Computed values

At the ωB97X-D3(BJ) level, the gas-phase ligand exchange Ni(CH3)Cl + Al(CH3)3 → Ni(CH3)2 + Al(CH3)2Cl (remark: a ground state's spin is unsure) shows a length of the newly formed Ni–C bond in the first product of 1.95 Å, a Mayer bond order of the new Ni-C bond in the first product of 1.02 and a Hirshfeld atomic charge of nickel in product 1 of 0.39 e.

At the ωB97X-D3(BJ) level, an intermediate of the gas-phase ligand exchange Ni(CH2CHCH2)2 + SiH3N(CH3)2 → Ni(CH2CHCH2)(N(CH3)2) + SiH3CH2CHCH2 (singlet state, old and new bonds both present) shows a scissile Ni–C bond distance of 2.15 Å, a Mayer bond order for the nickel–carbon bond that undergoes cleavage in the reaction of 0.87, a scissile Si–N bond distance of 2.16 Å, a Mayer bond order for the silicon–nitrogen bond that undergoes cleavage in the reaction of 0.42, a Ni–N distance (bond formed in the reaction) of 1.93 Å and a Mayer bond order of the new Ni–N bond made by the reaction of 0.56.